{"compound": "Zr3Ni", "space_group": "Cmcm", "method": "revTPSS", "mass per unit volume [g/cm³]": 7.11, "DOS at the Fermi level [per eV per atom]": 1.13}
{"compound": "Ti5ON3", "space_group": "R3m", "method": "r2SCAN", "mass per unit volume [g/cm³]": 5.26, "formation energy ΔE_cp relative to the most competing phases [meV per atom]": 59, "energy of cohesion [eV atom⁻¹]": 6.45, "DOS at the Fermi level [per eV per atom]": 0.44}